{"compound": "B2NP", "space_group": "R3m, rhombohedral", "system": "neutral B_P defect, 52-atom host supercell", "method": "WC", "maximum atom-resolved spin moment [Bohr magnetons]": 0.001}
{"compound": "AuBe5-type Ni5Zr", "method": "r²SCAN+rVV10", "maximum atom-resolved spin moment [Bohr magnetons]": 0.680}
{"compound": "CrBr3", "system": "ultrathin sheet", "method": "DFT (PBE)", "maximum atom-resolved spin moment [Bohr magnetons]": 2.737}
{"compound": "Cu3In2AlO6", "space_group": "C2/m", "system": "Zn substituting for In, 1 in 6", "method": "DFT (PBEsol)", "maximum atom-resolved spin moment [Bohr magnetons]": 0.102}